First-principles data

[DFT-PBE] NaSbO2 (P21/c): formation energy = -1.5 eV/atom
[r²SCAN+D4] S2O7I6Cl4 (P1): formation energy = -0.6 eV/atom
[DFT-PBE] B4CN4 (Cm, monoclinic): formation energy = -1.0 eV/atom
[DFT (r2SCAN)] F6GdIn (R-3, rhombohedral): formation energy = -3.5 eV/atom